With HSE06, we obtain for orthorhombic manganese palladium fluoride (MnPdF₄) [#65] a computed band gap of 2.53 eV. With PBEsol, we obtain for trigonal Sc₂Ti₂B₅C [#164] a magnetic moment of 0.00 μB/atom. Calculations on orthorhombic Ag₂FeGeSe₄ [#31] with r2SCAN yield a computed band gap of 0.54 eV. With r2SCAN+U, we obtain for Sr2NiFeO6 [Fm-3m] a density of 5.72 g/cm³, an energy above competing phases of 61 meV/atom and a states at Fermi level of 0.35 per eV per atom.